Calculated properties

We ran PBE+D3(BJ) on ordered BiOBr0.5Cl0.5 in Imma, orthorhombic and found that its density is 7.873 g/cm³, its mean distance to the nearest neighbour is 2.597 Å, its lattice constant a is 5.540 Å, its lattice constant b is 5.548 Å, its lattice constant c is 15.52 Å and its mean distance from Br to its 18 nearest neighbours is 3.558 Å.

We ran GGA-PBEsol on Mg2Y4Ni2CuAg in Amm2 and found that its density is 5.533 g/cm³, its mean distance to the nearest neighbour is 2.755 Å, its lattice constant a is 3.600 Å, its lattice constant b is 10.58 Å, its lattice constant c is 10.93 Å and its mean distance from Ag to its 9 nearest neighbours is 2.982 Å.